Calculated properties

Task: estimate the r2SCAN result for ordered W0.375Mo0.625N (P-6m2, No. 187) (-0.75% biaxial strain in the (0001) plane).
Answer: average DOS within approximately ±0.4 eV of the Fermi level 0.360 states/eV per atom, elastic strain energy 2.946 meV per atom and average in-plane stress (σ_xx + σ_yy)/2 (tensile > 0) -5.909 GPa

Q: What does PBEsol give for Ti3WO8 (Cmmm, No. 65) (remark: doubtful)?
A: The average DOS within approximately ±0.4 eV of the Fermi level is 0.505 states/eV per atom and the spin polarization near E_F is 4.69 %.

Q: What does vdW-DF-C09 give for Ni6Pd3Fe2Mn (Pmm2, No. 25) (+1.6% biaxial strain in the (001) plane)?
A: The average DOS within approximately ±0.4 eV of the Fermi level is 0.823 states/eV per atom, the spin polarization near E_F is -42.35 % and the maximum atom-resolved spin moment is 3.381 μB.

Q: What does WC give for ZnPt2La (P6_3/mmc, No. 194) (remark: doubtful: the average over energy may be far from the value at the Fermi level itself, and can even change the other way)?
A: The average DOS within approximately ±0.4 eV of the Fermi level is 0.459 states/eV per atom.

Q: What does PBEsol give for ordered FeSn0.5Si0.5 (P-6m2, No. 187) (at 9 GPa)?
A: The average DOS within approximately ±0.4 eV of the Fermi level is 0.886 states/eV per atom, the spin polarization near E_F is -59.93 % and the maximum atom-resolved spin moment is 1.094 μB.

Task: estimate the optB88-vdW result for WMo2ReS8 (Cm).
Answer: average DOS within approximately ±0.4 eV of the Fermi level 0.243 states/eV per atom

Task: estimate the PBE result for In3Mn6LiSb3 (P-6m2, No. 187).
Answer: average DOS within approximately ±0.4 eV of the Fermi level 0.629 states/eV per atom, spin polarization near E_F -21.55 % and maximum atom-resolved spin moment 2.759 μB

Q: What does LDA give for PbAl2Mn2Si (P4mm, No. 99) (spins alternating (110) planes)?
A: The average DOS within approximately ±0.4 eV of the Fermi level is 0.793 states/eV per atom, the maximum atom-resolved spin moment is 1.091 μB and the ΔE vs. FM start is 12.12 meV per Mn atom.

Task: estimate the PBE result for NbTaTiC3 (P-3m1, No. 164) (at 8 GPa).
Answer: average DOS within approximately ±0.4 eV of the Fermi level 0.307 states/eV per atom

Q: What does PBE give for CrB2 (chromium diboride) (P6_3/mmc, No. 194) (at 8 GPa)?
A: The average DOS within approximately ±0.4 eV of the Fermi level is 0.361 states/eV per atom.

Q: What does PBEsol give for AlNb4Te8 (F-43m, No. 216) (+3% biaxial strain in the (111) plane)?
A: The average DOS within approximately ±0.4 eV of the Fermi level is 0.540 states/eV per atom, the elastic strain energy is 14.01 meV per atom and the average in-plane stress (σ_xx + σ_yy)/2 (tensile > 0) is 3.144 GPa.

Q: What does r2SCAN give for PtRu11 (Pmm2, No. 25)?
A: The average DOS within approximately ±0.4 eV of the Fermi level is 0.840 states/eV per atom.

Task: estimate the PBE result for MnDySi (Pnma, No. 62) (remark: doubtful).
Answer: average DOS within approximately ±0.4 eV of the Fermi level 1.954 states/eV per atom and spin polarization near E_F -72.03 %

Task: estimate the r2SCAN result for TaAl5 (R-3c) (+2.25% uniaxial strain along [0001], other dimensions held).
Answer: average DOS within approximately ±0.4 eV of the Fermi level 0.274 states/eV per atom

Q: What does r2SCAN give for B2 HgMn?
A: The average DOS within approximately ±0.4 eV of the Fermi level is 0.460 states/eV per atom and the maximum atom-resolved spin moment is 4.153 μB.
As measured, it has an ordered moment of 3.7 μB (powder, for Mn, neutron diffraction).

Q: What does LDA give for NiCl2 (P42nm)?
A: The average DOS within approximately ±0.4 eV of the Fermi level is 0.687 states/eV per atom and the maximum atom-resolved spin moment is 0.188 μB.
When NiCl2 (CdCl2 type, R-3m) is measured, the ordered moment is 2.11 μB (for Ni).